{"compound": "missing C atom near the SiO2/4H-SiC(11-20) interface", "system": "in 4H-SiC, d = 2.3 Å from interface 1, site CN = 4 (Si)", "method": "HISS", "remark": "one site in one model; involves a charge that breaks a bond of the interface's own; the same calculation in HSE06 missed its lab check", "(-1/-2) charge transition level above the VBM of 4H-SiC [eV]": 3.58}